Calculations on CuAg3Hg2Sn2S4Se4 (P1) with GAM yield a formation energy per atom of -0.17 eV per atom.
Calculations on In3GaTe10 (Cm, No. 8) with PET-OMAD-S+D3(BJ) (machine-learned potential) yield a formation energy per atom of -0.16 eV per atom.